We ran PBEsol on PbSn4Se5 [I4/mmm] (+0.8% biaxial strain in the (001) plane) and found that its elastic strain energy is 1.531 meV/atom and its ⟨σ_∥⟩ (tension positive) is 1.165 GPa.
When Mo5ZrN6 [C2/m] (biaxial ε_∥ = +1%, (010) plane) is calculated with PET-OMAD-S (machine-learned potential), the elastic strain energy is 3.894 meV/atom and the ⟨σ_∥⟩ (tension positive) is 6.019 GPa.
When L12 InPt3 (biaxial ε_∥ = -0.8%, (111) plane) is calculated with SevenNet-l3i5 (machine-learned potential), the elastic strain energy is 1.773 meV/atom and the ⟨σ_∥⟩ (tension positive) is -2.183 GPa.
When GaInS3 [R3c] (biaxially strained by +1.6% in the (0001) plane, cell otherwise fixed) is calculated with PBE, the elastic strain energy is 5.595 meV/atom and the ⟨σ_∥⟩ (tension positive) is 2.685 GPa.
We ran EAM (force field) on Co4MoTi [F-43m] ([111] axis strained by +1.5%, remaining dimensions unchanged) and found that its elastic strain energy is 2.474 meV/atom and its applied uniaxial stress (σ > 0 for tension) is 3.920 GPa.
We ran MACE-MPA-0+D3(BJ) (machine-learned potential) on an ultrathin sheet of Ge2SiP3 (under an in-plane biaxial strain of +4.5%) and found that its elastic strain energy is 37.73 meV/atom and its average in-plane stress (tensile positive) is 3.839 N/m.
We ran PET-OMAD-S (machine-learned potential) on Ta4BC [I422] (sheared by +2.25% between the [001] and [100] axes) and found that its elastic strain energy is 2.951 meV/atom and its shear stress τ is 3.255 GPa.
We ran PBEsol on an ultrathin sheet of Sn3Se5S (under an in-plane biaxial strain of +1%) and found that its elastic strain energy is 1.630 meV/atom and its average in-plane stress (tensile positive) is 0.784 N/m.
We ran PET-OMat-S (machine-learned potential) on ordered Zr0.5Ti0.5Si [Pmn2_1] ([100] axis strained uniaxially by +1.5%) and found that its elastic strain energy is 1.743 meV/atom and its applied uniaxial stress (σ > 0 for tension) is 2.377 GPa.
When MgZnO2 [P3m1] (+1.5% biaxial strain in the (0001) plane) is calculated with rigid-ion Morse (force field), the elastic strain energy is 2.208 meV/atom and the ⟨σ_∥⟩ (tension positive) is 1.827 GPa.
When CaCl2 [Fm-3m] (+1.12% shear strain between [110] and [001]) is calculated with PBEsol, the elastic strain energy is 0.065 meV/atom and the shear stress τ is 0.076 GPa.
When ZrCl4 [P2/c] (biaxial ε_∥ = -3.6%, (001) plane) is calculated with PBE+D3(BJ), the elastic strain energy is 6.197 meV/atom and the ⟨σ_∥⟩ (tension positive) is -0.901 GPa.